First-principles data

crystal & symmetry & method & result \\
\hline
C6H18CaN2O7 & C2/c & r²SCAN+rVV10 & mean Bader charge (Ca) 1.66 e; mean Bader charge (C) 0.67 e; mean Bader charge (O) -1.29 e; mean Bader charge (N) -1.16 e; mean Bader charge (H) 0.32 e \\
PdSc6S4 & Cmcm & DFT-r2SCAN & mean Bader charge (Pd) -2.55 e; mean Bader charge (Sc) 1.51 e; mean Bader charge (S) -1.63 e \\
rhombohedral Cs$_3$MoReO$_8$ & R3m & DFT-r2SCAN & mean Bader charge (Cs) 0.90 e; mean Bader charge (Mo) 2.65 e; mean Bader charge (Re) 2.91 e; mean Bader charge (O) -1.03 e \\
triclinic C$_6$H$_8$AgBF$_4$N$_4$ & P-1 & r²SCAN+rVV10 & mean Bader charge (Ag) 0.63 e; mean Bader charge (B) 2.52 e; mean Bader charge (C) 0.30 e; mean Bader charge (N) -0.81 e; mean Bader charge (H) 0.22 e; mean Bader charge (F) -0.87 e \\
orthorhombic LaY$_2$Te$_3$ & Immm & r²SCAN+rVV10 & mean Bader charge (La) 1.43 e; mean Bader charge (Y) 1.65 e; mean Bader charge (Te) -1.58 e \\
monoclinic Y$_2$ScZrN$_4$ & P2/m & DFT-r2SCAN & mean Bader charge (Y) 1.87 e; mean Bader charge (Sc) 1.85 e; mean Bader charge (Zr) 2.19 e; mean Bader charge (N) -1.94 e \\
orthorhombic Y$_2$IrAuGa$_4$ & Amm2 & DFT-r2SCAN & mean Bader charge (Y) 1.71 e; mean Bader charge (Ir) -1.69 e; mean Bader charge (Au) -1.48 e; mean Bader charge (Ga) -0.06 e \\
rhombohedral MgIn$_4$SnS$_8$ & R3m & DFT-r2SCAN & mean Bader charge (Mg) 1.68 e; mean Bader charge (In) 1.43 e; mean Bader charge (Sn) 1.16 e; mean Bader charge (S) -1.07 e \\
monoclinic Zr$_2$Ni & C2/m & DFT-r2SCAN & mean Bader charge (Zr) 0.81 e; mean Bader charge (Ni) -1.63 e \\
K2La2US6 & C2/m & r²SCAN+rVV10 & mean Bader charge (K) 0.82 e; mean Bader charge (La) 1.92 e; mean Bader charge (U) 2.14 e; mean Bader charge (S) -1.27 e \\
tetragonal PdSi (palladium monosilicide) & P4/nmm & DFT-r2SCAN & mean Bader charge (Pd) -0.61 e; mean Bader charge (Si) 0.61 e \\
tetragonal Pt$_2$VAl & P4/mmm & DFT-r2SCAN & mean Bader charge (Pt) -1.65 e; mean Bader charge (V) 1.11 e; mean Bader charge (Al) 2.20 e \\
Zr8Cu3Ag & P4/mmm & DFT-r2SCAN & mean Bader charge (Cu) -1.27 e; mean Bader charge (Ag) -1.16 e \\
Ta4V3Rh & P4/mmm & DFT-r2SCAN & mean Bader charge (Ta) 0.18 e; mean Bader charge (V) 0.32 e; mean Bader charge (Rh) -1.68 e \\
orthorhombic La$_3$Sb$_2$Se & Immm & r²SCAN+rVV10 & mean Bader charge (La) 1.59 e; mean Bader charge (Sb) -1.66 e; mean Bader charge (Se) -1.43 e \\
orthorhombic La$_5$AgTi$_2$O$_7$S$_5$ & Pnma & DFT-r2SCAN & mean Bader charge (Ag) 0.33 e; mean Bader charge (La) 2.06 e; mean Bader charge (Ti) 2.23 e; mean Bader charge (O) -1.29 e; mean Bader charge (S) -1.21 e \\